[r2SCAN+rVV10] beta-Si₃N₄ (0001) with 6.0 OH and 6.0 NH groups per nm², reaction O-H* + Hf(MeCp)2Me(OMe) → O-Hf(MeCp)2(OMe)* + CH4 (Hf(MeCp)2Me(OMe) = methoxo(methyl)bis(methylcyclopentadienyl)hafnium), 1.50 nm² cell (remark: this method missed its lab check on barriers; a lower path may exist; the slab has a lower form): activation barrier relative to the adsorbed state = 0.90 eV, apparent barrier (transition state vs. separated reactants) = -0.21 eV
[r²SCAN] amorphous InGaZnO4 (cooled at 3 K/ps), Ga atom (bonded to 5 O; 3.55 Å from the defect) at an O vacancy holding one H (charge -1; as H on metal; the missing O was bonded to 2 In, 1 Ga and 1 Zn; nearest metals Zn at 1.7 Å, Ga at 1.7 Å, In at 2.0 Å, In at 2.3 Å and Zn at 3.2 Å) (remark: such values missed their lab check; a learned potential made the glass; it may ionize in a larger cell; metals trap two of the electrons, and in HSE06 such forms are almost never as stable as charge +1): C_Q (e²qQ/h) of ⁷¹Ga = 10.0 MHz, electric field gradient asymmetry parameter = 0.78
[r²SCAN] substitutional nitrogen impurity (N_O) in amorphous In-Ga-Zn-O of composition In:Ga:Zn = 1:4:1, at an O site originally bonded to Ga at 1.87 Å, Ga at 2.10 Å, In at 2.18 Å, Fermi level at the conduction band minimum, against ½N2 and ½O2 (remark: a learned potential made the glass; not checked against measurements, and a related check on crystals missed; one site in one model): defect formation energy, q = +1 = 5.78 eV, defect formation energy, q = -1 = 4.18 eV
[scalar-relativistic Hartree-Fock] isolated neutral C–Se diatomic system, lowest electronic state found, relative to the separate atoms (remark: not checked against measurements): interatomic potential at 0.9 Å = 60.29 eV, interatomic potential at 1 Å = 35.19 eV, interatomic potential at 1.1 Å = 19.02 eV, interatomic potential at 1.2 Å = 8.967 eV, interatomic potential at 1.3 Å = 2.950 eV, interatomic potential at 1.4 Å = -0.448 eV